Eu3BiO7 (space group P-1)
functional: r2SCAN shifted to the HSE06 gap
long-wavelength index of refraction: 2.17
electronic part of the relative permittivity (ε_el): 4.69
optical constant n at 589 nm: 2.34
optical birefringence (λ → ∞): 0.102
double refraction for 589 nm light: 0.122
E_onset (direct absorption, α = 1/μm): 2.58 eV

tetragonal lanthanum oxyselenide (space group I4/mmm)
functional: DFT-r2SCAN
energy spacing of the two uppermost valence bands: 0.00 eV

orthorhombic MoMnNi2P4 (space group Pmm2)
functional: DFT-r2SCAN
3p-projected electron count per P site in the occupied bands: 3.6
barycentre of the filled part of the P 3p band referenced to the Fermi energy: -4.90 eV

monoclinic KCuCoSe3 (space group P2_1/m)
functional: DFT-r2SCAN
nearest-neighbour Cu–Se distance: 2.36 Å
nearest-neighbour Co–Se distance: 2.37 Å
nearest-neighbour K–Se distance: 3.32 Å

orthorhombic CaAl3 (space group Pmmn)
functional: DFT-r2SCAN
ρλ figure of merit along the worst transport axis: 39.8 ×10⁻¹⁶ Ω m²

rhombohedral Pd3Zn2Al2 (space group R-3m)
functional: DFT-r2SCAN
Pd 4d contribution to N(E_F) in states per eV per Pd atom: 0.12
Zn 3d contribution to N(E_F) in states per eV per Zn atom: 0.008
Al 3p contribution to N(E_F) in states per eV per Al atom: 0.33

rhombohedral PZT 50/50 (space group R3m)
functional: DFT-r2SCAN
modulus of the titanium nuclear quadrupole coupling e²Qq/h: 10.6 MHz
highest NQR transition frequency for Ti: 2.28 MHz

hexagonal Mg(BF4)3 (space group P6_3/m)
functional: r2SCAN+rVV10
B 2p contribution to N(E_F) in states per eV per B atom: 0.007
F 2p contribution to N(E_F) in states per eV per F atom: 0.40

triclinic C12H12CoN2O6V2 (space group P-1)
functional: r2SCAN+rVV10
effective hole mass parallel to b: 8.7 m_e

Ca2Mg5Au3 (space group Cmc21)
functional: DFT-r2SCAN
V/N: 22.5 Å³/atom

triclinic Li6V5O12 (space group P1)
functional: r2SCAN+U
m_h* (22° from b*): 3.9 m_e
hole effective mass at 25° from the a axis: 6.6 m_e
effective hole mass 14° away from the [111] direction: 19 m_e

orthorhombic YNi2Si (space group Pnma)
functional: DFT-r2SCAN
real part of the dielectric constant at a wavelength of 633 nm: -3.4
imaginary dielectric function ε_2(633 nm): 23